DFT results

Q: What does r2SCAN+rVV10 give for triclinic C₁₅H₁₁Cl₂NO₄ (P1̄, No. 2)?
A: The hole effective mass at 9° from the b axis is 12 mₑ.